{"formula": "UB2C", "sg": "Pmma", "xc": "SG4", "density of states within about 0.2 eV of the Fermi energy [states/eV per atom]": 1.098}
{"formula": "Mg4Sn3", "sg": "Immm", "xc": "r2SCAN+SOC", "density of states within about 0.2 eV of the Fermi energy [states/eV per atom]": 0.352}
{"formula": "Zn3Ag4", "sg": "I4/mmm", "case": "(100) slab, 4.6 Å slab", "xc": "DFT-r2SCAN", "remark": "doubtful", "density of states within about 0.2 eV of the Fermi energy [states/eV per atom]": 0.311}
{"formula": "Cu5Mg", "sg": "R32", "case": "(10-10) slab, 6.5 Å slab", "xc": "BEEF-vdW", "density of states within about 0.2 eV of the Fermi energy [states/eV per atom]": 0.370}
{"formula": "Au4Ag3In2", "sg": "C2/m", "xc": "DFT-PBEsol", "density of states within about 0.2 eV of the Fermi energy [states/eV per atom]": 0.295}
{"formula": "Zr2ScN3", "sg": "P-3m1", "xc": "DFT-PBEsol", "density of states within about 0.2 eV of the Fermi energy [states/eV per atom]": 0.262, "G_VRH [GPa]": 169.2, "E_VRH [GPa]": 413.8, "C11 [GPa]": 468.3, "C12 [GPa]": 131.4, "C13 [GPa]": 149.2}
{"formula": "CaIr2In7", "sg": "I4/mmm", "case": "(100) surface, 9.1 Å film", "xc": "optB88-vdW", "density of states within about 0.2 eV of the Fermi energy [states/eV per atom]": 0.563}
{"formula": "ZrIn2", "case": "(001) film, about 14 Å thick, with Sn for the outermost In", "xc": "DFT-HSE06", "density of states within about 0.2 eV of the Fermi energy [states/eV per atom]": 0.397}
{"formula": "Ca5Pd4Ag", "sg": "P4/mmm", "xc": "HSE12s", "density of states within about 0.2 eV of the Fermi energy [states/eV per atom]": 0.295}
{"formula": "HfTe4", "sg": "P4/mcc", "case": "(110) slab, 13.8 Å slab", "xc": "r2SCAN+rVV10", "density of states within about 0.2 eV of the Fermi energy [states/eV per atom]": 0.178}
{"formula": "In3Pd2Sr2", "sg": "C2/m", "xc": "DFT-r2SCAN", "density of states within about 0.2 eV of the Fermi energy [states/eV per atom]": 0.460}
{"formula": "La3Zn2Ga", "sg": "Cmmm", "case": "(100) surface, 10.5 Å film", "xc": "mBEEF", "density of states within about 0.2 eV of the Fermi energy [states/eV per atom]": 0.829}
{"formula": "CuAuLa2", "sg": "Pmn21", "case": "(110) slab, 7.9 Å slab", "xc": "HSE12", "density of states within about 0.2 eV of the Fermi energy [states/eV per atom]": 0.689}
{"formula": "GaMg3", "case": "(111)-oriented film, thickness ~12 Å, Sn replacing the outermost Ga atoms", "xc": "DFT-HSE06", "density of states within about 0.2 eV of the Fermi energy [states/eV per atom]": 0.381}
{"formula": "Ga2CoIr", "sg": "P4/mmm", "case": "(110) slab, 4.2 Å slab", "xc": "DFT-PBEsol", "density of states within about 0.2 eV of the Fermi energy [states/eV per atom]": 1.157, "spin polarisation of the electronic states near the Fermi level [%]": -54.30, "largest atomic spin magnetic moment [μB]": 1.220}
{"formula": "LaPdCuGa", "sg": "R3m", "case": "(11-20) surface, 4.3 Å film", "xc": "AM05", "density of states within about 0.2 eV of the Fermi energy [states/eV per atom]": 0.925}